First-principles data

Crystal  Functional  Remark  log₁₀[k∞(100 °C)/(cm³ molec⁻¹ s⁻¹)]  log₁₀[k∞(200 °C)/(cm³ molec⁻¹ s⁻¹)]  log₁₀[k∞(300 °C)/(cm³ molec⁻¹ s⁻¹)]  log₁₀[k∞(400 °C)/(cm³ molec⁻¹ s⁻¹)]
vapor-phase conversion of W(CH3)6 and Zn(C2H5)2 into W(C2H5)(CH3)5 and Zn(C2H5)(CH3) by exchange of ligands  transition-state theory with Eckart tunneling on PW6B95-D3(BJ)//ωB97X-D3(BJ)  not checked against measurements; overstated, as the saddle lies below the reactants  -18.2  -18.1  -17.9  -17.8
vapor-phase conversion of ReF6 and SiH2Cl2 into ReClF5 and SiH2ClF by exchange of ligands  transition-state theory with Eckart tunneling on r2SCAN-D4//ωB97X-D3(BJ)  not checked against measurements; strong spin-orbit coupling is left out  -29.7  -26.6  -24.5  -23.1